DFT results

| formula | system | functional | remark | energy to desorb the etch product [eV] |
|---|---|---|---|---|
| CuCl(110) | reaction Cu(CO)* + Cl* → Cu vacancy + CuCl(CO)(g) at a top Cu atom (originally bonded to 3 Cl), 1.60 nm² cell | r2SCAN+rVV10 | not checked against measurements; the whole slab distorted, so it may not be the real surface | 1.79 |
| F-covered monoclinic ZrO2(-111), 18.0 F atoms/nm² | reaction Zr(THF)2* + 4 F* → Zr vacancy + ZrF4(THF)2(g) at a top Zr atom (originally bonded to 6 F; already out on the surface, 6.4 Å from its lattice site), rebuilt surface geometry, in-plane cell area 1.33 nm² | HSE06-D3(BJ)//r2SCAN+rVV10 | not checked against measurements; the last uptake includes an O atom's return to its site; the surface has many rebuilt forms, and lower ones may exist; the surface is metastable, as it has a lower form | 3.86 |
| defective α-AlF3(01-12) surface with one AlF3 added as an ad-unit | reaction Al(THF)* + 3 F* → AlF3(THF)(g) at the added Al atom (originally bonded to 5 F), 1.92 nm² surface cell | ωB97M-V//r2SCAN+rVV10 | not checked against measurements; a state may be metastable | 2.75 |
| GaF3(01-12) at its fivefold site | reaction Ga(CF3COO)* + 2 F* → Ga vacancy + GaF2(CF3COO)(g) at a top Ga atom (originally bonded to 5 F), 2.01 nm² surface cell | r2SCAN+rVV10 | not checked against measurements | 5.48 |